DFT results

Compound, Case, Functional, Remark, Result
"tetragonal (P42/nmc) HfO2 with La on 12.5% of the cation sites and compensating vacancies on 3.12% of the O sites, with the dopants clustered on neighbouring sites", "stress-free, Hf28La4O62 cell", r2SCAN+rVV10, "the tetragonal cell is distorted, and is tetragonal only on average", "Z*(La), mean 4.19 e; Z*(Hf), mean 5.20 e; Z*(O), mean -2.62 e"
"La-doped, O-deficient tetragonal Hf0.5Zr0.5O2 (P42/nmc) with La on 6.25% of cation sites and compensating vacancies on 1.56% of O sites", "clamped to the polar phase's (111) plane at +3% biaxial strain, in its own lowest orientation, one quasi-random Hf15Zr15La2O63 cell", r2SCAN+rVV10, "the tetragonal cell is distorted, and is tetragonal only on average", "Z*(La), mean 4.26 e; Z*(Hf), mean 5.18 e; Z*(Zr), mean 5.33 e; Z*(O), mean -2.64 e"
"tetragonal (P42/nmc) Hf0.5Zr0.5O2 co-doped with La on 6.25% and Si on 3.12% of the cation sites, with compensating vacancies on 1.56% of the O sites", "stress-free, one quasi-random Zr15Hf14La2SiO63 cell", r2SCAN+rVV10, "the tetragonal cell is distorted, and is tetragonal only on average", "Z*(La), mean 4.25 e; Z*(Hf), mean 5.26 e; Z*(Zr), mean 5.35 e; Z*(Si), mean 3.77 e; Z*(O), mean -2.64 e"
"P42/nmc HfO2 containing 6.25 cation% La, compensating O vacancies on 1.56% and further uncompensated O vacancies on 3.12% of the O sites", "stress-free, one quasi-random Hf30La2O61 cell", r2SCAN+rVV10, "the tetragonal cell is distorted, and is tetragonal only on average", "Z*(La), mean 4.25 e; Z*(Hf), mean 5.12 e; Z*(O), mean -2.66 e"